crystal  symmetry  case  theory  remark  result
a-HfO2 with an OH site density of 6.7 sites/nm²  -  reaction O-H* + MoCl5 → O-MoCl4* + HCl at a full inhibitor layer of 3-hexyne (bound by hexyne + H* → C6H11*; 2.5 per nm²), 1.19 nm² cell, gas at 10 Pa  transition-state theory on optB88-vdW//r²SCAN+rVV10  not checked against measurements; an unconfirmed saddle; one patch of a glass that a learned potential made; with estimated vibrations  log10 of the reaction probability at 400 °C -4.5
amorphous indium gallium zinc oxide with an atomic ratio of In:Ga:Zn = 10:1:1  -  O atom (bonded to 2 In and 1 Ga; 3.33 Å from the defect) at an O vacancy holding one H (charge -1; as H on metal; the missing O was bonded to 3 In; nearest metals In at 2.1 Å, In at 2.1 Å, In at 3.1 Å, In at 3.6 Å and Ga at 3.7 Å)  DFT (r2SCAN)  such values missed their lab check; a learned potential made the glass; it may ionize in a larger cell; metals trap two of the electrons, and in HSE06 such forms are almost never as stable as charge +1; includes a lasting rearrangement of the glass  ¹⁷O quadrupolar coupling constant C_Q 5.25 MHz; electric-field-gradient (EFG) asymmetry η 0.73
SiF2N(CH3)2/NiSi(010) (Ni/Si-terminated, axis convention b < a < c)  -  -  RPBE//rev-vdW-DF2  the same calculation in rev-vdW-DF2 missed its lab check  formation energy, gas references CH4, NH3, SiH4, HF and H2 -0.68 eV
(11-20)-oriented 180° domain wall in CuBr with the wurtzite structure  -  the armchair inversion boundary  r²SCAN+rVV10  -  average bond length of Cu in the domain interior 2.432 Å; average bond length of Cu at the domain wall 2.490 Å; average Cu bond length at the saddle point of domain-wall motion 2.470 Å
atomic F adsorbed on Si-terminated tetragonal MoSi2(112)  -  -  detailed balance with unit sticking on optB88-vdW//rev-vdW-DF2  the same calculation in rev-vdW-DF2 missed its lab check on binding energies  log10 of the desorption rate constant in s⁻¹ at 200 °C -44.5; log10 of the desorption rate constant in s⁻¹ at 300 °C -34.2; log10 of the desorption rate constant in s⁻¹ at 400 °C -27.0
TiAl  P4/mmm  B migration by the interstitial mechanism, in the fastest direction, along [001]  PBEsol + harmonic transition-state theory on rescaled r²SCAN geometries and vibrations  not checked against measurements; run without spin, though r2SCAN would give the crystal moments  common logarithm of the diffusion constant in m² s⁻¹ at 100 °C -34.2; common logarithm of the diffusion constant in m² s⁻¹ at 400 °C -21.2; common logarithm of the diffusion constant in m² s⁻¹ at 800 °C -15.2; effective activation energy of diffusivity, −kB d(ln D)/d(1/T), at 400 °C 2.15 eV; log₁₀[D₀/(m² s⁻¹)] at 400 °C -5.1
cubic dysprosium(III) oxide  -  interstitial Al atom (Al_{i})  DD-RSH-CAM  a lower state may be missing; this method missed its lab check on levels  zero-phonon energy for hole capture at a centre of charge +2 5.08 eV; dFC (hole capture, initial charge state +2) 1.06 eV; average phonon energy for hole capture in charge state +2 51 meV; lower limit on the Huang–Rhys factor for hole capture by a center of charge +2 21.0; classical energy barrier for hole capture by multiphonon emission at charge +2 3.78 eV; Eem (radiative h⁺ capture, initial charge +2) 4.01 eV
Si3N4(10-10) (β phase, clean surface + 6.8 adsorbed HCl per nm²)  -  1.32 nm² cell  r²SCAN+rVV10  a rebuilt layer, which a real surface needn't reach  average Bader atomic charge before the modification, for lifted surface Si bonded to 3 of the added Cl 3.11 e; mean Bader charge after the modification, lifted surface Si bonded to 3 Cl of the added atoms 3.06 e